Simulation summary

Crystal & Space group & Theory & Result \\
\hline
CsPaTe$_{2}$Cl & P2$_{1}$/m, #11 & r2SCAN+rVV10 & mean Bader charge (Cs) 0.82 e; mean Bader charge (Pa) 2.02 e; mean Bader charge (Te) -1.06 e; mean Bader charge (Cl) -0.71 e \\
MgPd2In2 & P4/mbm & r2SCAN meta-GGA & mean Bader charge (Mg) 1.53 e; mean Bader charge (Pd) -1.08 e; mean Bader charge (In) 0.32 e \\
Sr$_{3}$RhRu$_{2}$O$_{9}$ & P-3m1, #164 & r2SCAN meta-GGA & mean Bader charge (Sr) 1.65 e; mean Bader charge (Rh) 1.52 e; mean Bader charge (Ru) 1.96 e; mean Bader charge (O) -1.15 e \\
SrLa$_{3}$Rh$_{4}$O$_{12}$ & Pm, #6 & r2SCAN meta-GGA & mean Bader charge (Sr) 1.62 e; mean Bader charge (La) 2.16 e; mean Bader charge (Rh) 1.39 e; mean Bader charge (O) -1.14 e \\
RbCuGa2Br8 & P-3 & r2SCAN+rVV10 & mean Bader charge (Rb) 0.88 e; mean Bader charge (Cu) 0.62 e; mean Bader charge (Ga) 1.38 e; mean Bader charge (Br) -0.53 e \\
C$_{7}$H$_{4}$BrN & P2$_{1}$/c, #14 & r2SCAN+rVV10 & mean Bader charge (C) 0.13 e; mean Bader charge (H) 0.10 e; mean Bader charge (N) -1.27 e; mean Bader charge (Br) -0.05 e \\
LaAlGe & P63/mmc & r2SCAN meta-GGA & mean Bader charge (La) 1.32 e; mean Bader charge (Al) 0.97 e; mean Bader charge (Ge) -2.30 e \\
Sc$_{5}$Co$_{4}$Au & P4/mmm, #123 & r2SCAN meta-GGA & mean Bader charge (Sc) 1.46 e; mean Bader charge (Co) -1.45 e; mean Bader charge (Au) -1.46 e \\
La3RhPd & P-1 & r2SCAN meta-GGA & mean Bader charge (La) 1.07 e; mean Bader charge (Rh) -1.68 e; mean Bader charge (Pd) -1.52 e \\
AgCu$_{2}$TaS$_{4}$ & P-42m, #111 & r2SCAN meta-GGA & mean Bader charge (Ag) 0.40 e; mean Bader charge (Cu) 0.49 e; mean Bader charge (Ta) 1.89 e; mean Bader charge (S) -0.82 e \\
Li$_{3}$WF$_{7}$ & R3m, #160 & r2SCAN+U & mean Bader charge (Li) 0.93 e; mean Bader charge (W) 2.75 e; mean Bader charge (F) -0.79 e \\
Zr$_{4}$TiRu$_{5}$ & P4/mmm, #123 & r2SCAN meta-GGA & mean Bader charge (Zr) 1.54 e; mean Bader charge (Ti) 1.45 e; mean Bader charge (Ru) -1.52 e \\